Calculated properties

| formula | symmetry | system | method | remark | result |
|---|---|---|---|---|---|
| the transition state of the gas-phase reaction MoOF4 + SiF(OH)(OSiH3)2 → MoO(OSiF(OSiH3)2)F3 + HF | - | singlet path; second reactant: a molecular model of a silanol beside a fluoride; surface modeled: silica | ωB97X-V | - | forming H–F bond length 1.20 Å; MBO of the forming H–F bond 0.43 |
| atomic fluorine adsorbed on cobalt (0001) | - | - | r2SCAN+rVV10//rev-vdW-DF2 | the same calculation in rev-vdW-DF2 missed its lab check on binding energies | Gibbs adsorption energy within the harmonic approximation at 200 °C and 10 Pa -3.55 eV; Gibbs adsorption energy within the harmonic approximation at 300 °C and 10 Pa -3.34 eV; Gibbs adsorption energy within the harmonic approximation at 400 °C and 10 Pa -3.14 eV |
| bare (10-10) facet of hexagonal wurtzite ZnO | - | C atom (in C9H24HfN3; bonded to 2 H, N and C; one of 3 alike) of the adsorbed product of the step Hf(NEtMe)4 → Hf(NEtMe)3* + NEtMe*, θ = 0.75 nm⁻² | r2SCAN on r2SCAN+rVV10 geometries | the product may have lower forms | ground-state QTAIM charge of C 0.34 e; Bader charge of C with the core hole (hole charge included) -0.78 e; number of electrons gained by the adsorbate on core-hole formation from Bader analysis, which overestimates the charge transfer 0.19; CLS_max − CLS_min for C 1s over like atoms (initial state) 0.17 eV |
| amorphous InGaZnO4 of low density (4.75 g/cm³) | - | O atom (bonded to 2 In, 1 Ga and 1 Zn; to 2 In and 1 Ga without the defect; 3.58 Å from the defect) at interstitial H (charge +1; as a hydroxyl; nearest metals In at 2.6 Å, In at 2.7 Å, Zn at 3.0 Å, Zn at 3.6 Å and Zn at 3.8 Å) | r²SCAN | such values missed their lab check; a learned potential made the glass | electric quadrupole coupling constant C_Q of the O-17 nucleus -3.80 MHz; EFG tensor asymmetry 0.45 |
| gas-phase dissociation Mo(NtBu)2F2 → Mo(NtBu)F2 + NtBu | - | - | PBE0-D3(BJ)//ωB97X-D3(BJ) | not checked against measurements | bond dissociation energy at 0 K 4.43 eV |
| MoO2I2 | C2/c | - | optB88-vdW//rev-vdW-DF2 | not checked against measurements; has imaginary modes | enthalpy of formation (from solid Mo and O₂ gas and I₂ gas) -1.5 eV/atom |
| NbSi2 | P6222 | Si on Nb's site paired with one Nb vacancy | r²SCAN | this method missed its lab check on diffusion in compounds; a lower path may exist | migration barrier in the basal plane 4.44 eV; activation energy for diffusion in the basal plane (formation + migration), stoichiometric crystal at 300 °C 9.84 eV; in-plane (basal) migration barrier E_m (reference: lowest metastable intermediate on the path) 4.31 eV; migration energy E_m (∥ c) 4.06 eV; Q∥c (formation plus migration), stoichiometric crystal at 300 °C 9.45 eV |
| Si(OEt)4 adsorbed on fluorinated α-Al2O3(0001), with 15.3 bridging F per nm² | - | non-dissociative adsorption, θ = 0.73 nm⁻² | r2SCAN+rVV10 | - | sum of the net atomic Bader charges over the adsorbate 0.04 e; vacuum energy level shift on adsorption -0.15 eV |
| bare Mo(110) surface | - | ethanethiol adsorbed, cell footprint 1.12 nm² | transition-state theory on rev-vdW-DF2//r2SCAN+rVV10 | this method missed its lab check on desorption | Arrhenius E_des for intact molecular desorption at 250 °C 1.64 eV; log10 of the first-order rate constant for molecular desorption in s⁻¹ at 150 °C -2.2; log10 of the first-order rate constant for molecular desorption in s⁻¹ at 250 °C 1.5; log10 of the first-order rate constant for molecular desorption in s⁻¹ at 350 °C 4.0; log10 of the first-order rate constant for molecular desorption in s⁻¹ at 450 °C 5.8 |
| OH-terminated amorphous SiO2 (4.1 OH nm⁻²) | - | full inhibitor layer of pinacolborane (bound by HBpin + H* → BC6H12O2* + H2), A = 1.45 nm², θ = 2.8 molecules nm⁻² | rev-vdW-DF2//r2SCAN+rVV10 | r2SCAN+rVV10 missed its lab check on layers' densities and losses; one patch of a glass that a learned potential made; sensitive to the site; the slab has a lower form; this layer may not form | average energy change of the reaction per molecule -1.24 eV; reaction energy of putting back the most weakly held molecule -0.86 eV |
| gaseous SnMe2F | - | name: fluorodimethyltin | ωB97M-V//ωB97X-D3(BJ) | - | Sn(5p) character of the hole left by vertical ionisation 48 %; Sn(5s) character of the hole left by vertical ionisation 19 %; C(2p) character of the hole left by vertical ionisation 17 %; F(2p) character of the hole left by vertical ionisation 5 %; H(1s) character of the hole left by vertical ionisation 5 %; portion of the vertically ionised orbital falling outside the shells occupied in the free atoms 4 % |
| one Ga atom on substrate-free monolayer 1H-WS2 with a W-centred vacancy including three of its first-shell S atoms (cut from the top face) | - | - | HSE06+rVV10 on r2SCAN+rVV10 geometries | the same calculation in r2SCAN+rVV10 missed its lab check | depth of the deepest binding site below the free-atom energy (positive if bound) 3.21 eV; energy of the transition state for crossing the sheet, with the free atom as zero -2.37 eV; energy of the most strongly bound site measured from the adatom state on the pristine sheet -2.20 eV; energy change from an adatom on the pristine sheet to the transition state for crossing the sheet -1.36 eV |
| gas-phase reaction MgCp(OEt) → MgCp + OEt | - | - | PBE0-D3(BJ) | not checked against measurements | bond dissociation enthalpy, ΔH_298 366.5 kJ mol⁻¹; reaction entropy at a temperature of 298 K and a pressure of 1 bar 154 J/(mol K) |
| Ir/Ir(111), single adatom at an A-type step with alternating Ir and Ti edge atoms | - | - | r2SCAN+rVV10 | this method missed its lab check on metal adatoms; the added element's arrangement is assumed | E_ad at the lower side of the step edge (isolated-atom reference, negative = stable) -7.305 eV |
| NiAl3 | Pnma | native nickel interstitial | RPBE | the same calculation in r2SCAN missed its lab check on diffusion in compounds | migration energy along a 1.24 eV; Q_a (E_f + E_m), stoichiometric crystal at 300 °C 2.33 eV; migration barrier along b 0.73 eV; activation energy Q for diffusion ∥ b, defect formation energy plus migration barrier, stoichiometric compound at 300 °C 1.82 eV; migration energy E_m (∥ c) 1.24 eV; Q∥c (formation plus migration), stoichiometric crystal at 300 °C 2.33 eV |
| formation of MoO2(NH3)Br* and Br* from MoO2(NH3)Br2* on the Mo/N-terminated β-Mo2N(001) slab | - | - | harmonic transition-state theory on rev-vdW-DF2 | this method missed its lab check on barriers; further bonds break past the saddle | log10 of the forward rate constant in s⁻¹ at 200 °C 8.3; log10 of the forward rate constant in s⁻¹ at 300 °C 9.2; log10 of the forward rate constant in s⁻¹ at 400 °C 9.8; log10 k_b (s⁻¹ per site, unit coverages) at 300 °C 8.3 |
| m-HfO2 | - | interstitial gold, spin-polarized, total moment 1 μB at charge state 0 and 0 μB at charge state -1 | HISS | one charge is never the lowest (negative U); one vibration describes it poorly; the host also self-traps holes; such barriers missed their lab check, and real ones can be far lower | non-radiative hole-capture barrier by Marcus theory, starting from charge state -1 1.23 eV |
| C_Si defect near the polar-face SiO2/4H-SiC interface | - | 4H-SiC(000-1)/SiO2, C face, interface 2, 1.4 Å inside the SiC, site coordination 4 C | HSE | one site in one model; one charge is only metastable; includes a wider rearrangement of the stack; this method missed its lab check; includes rebonding | configuration coordinate displacement ΔQ for the 0/-2 transition 9.9 amu^½ Å |
| an N dangling bond (backed by two Si) near the interface of Si3N4 on the polar faces of GaN | - | 3.3 Å into the amorphous Si3N4 from interface 2, the N face, (000-1), of GaN against Si3N4, total charge 0, reaction: N-H → bare N + H on a nearby anion | HISS | one path at one site in one model; the reactants have a lower arrangement; not checked against measurements | energy of the initial state relative to the neutral passivated site alone 0.33 eV |
| bare Ru(0001) surface | - | reaction Ru(cymene)(chd) → Ru(cymene)* + chd* (Ru(cymene)(chd) = (1,3-cyclohexadiene)(p-cymene)ruthenium) at a full inhibitor layer of butanethiol (bound by BuSH → C4H9S* + ½ H2; 5.7 per nm²), at a gas pressure of 10 Pa, in a 1.57 nm² simulation cell | transition-state theory on optB88-vdW//r2SCAN+rVV10 | not checked against measurements; a surface atom is drawn up, over an unknown barrier; from a constrained structure, not a true saddle; its electronic state is in doubt; with estimated vibrations | log10 k_fwd (k_fwd in s⁻¹, adsorbed reactant) at 250 °C -66.0 |
| bare C54-TiSi2(001) | - | adsorbed atomic Cl, coverage 0.64 per nm² | r2SCAN on r2SCAN+rVV10 geometries | the thin slab distorts; the surface is metastable, as it has a lower form; includes a rearrangement of the slab; a bond of the surface opens | surface work function in the presence of the adsorbate 4.52 eV |
| MgCp2 adsorbed on hydroxylated monoclinic ZrO2(-111), with 4.5 bridging OH per nm² | - | coverage 0.75 per nm², intact | ωB97M-V//r2SCAN+rVV10 | not checked against measurements; partly dissociated, with a bond stretched by over 18%; a bond of the surface opens | binding energy to the surface (negative if bound) -1.74 eV |
| an isolated pair of neutral Zr and Cd atoms | - | lowest electronic state found, relative to the separate atoms | scalar-relativistic PBE0 | not checked against measurements | potential energy of interaction with the atoms 2.2 Å apart 1.659 eV; potential energy of interaction with the atoms 2.4 Å apart 0.370 eV; potential energy of interaction with the atoms 2.6 Å apart -0.224 eV; potential energy of interaction with the atoms 2.8 Å apart -0.452 eV |
| CdCu2 Laves phase | P6_3/mmc | - | r²SCAN | not checked against measurements | squared Drude plasma frequency (ħω_p)² along a 52.7 eV²; c-axis Drude plasma energy squared 41.7 eV² |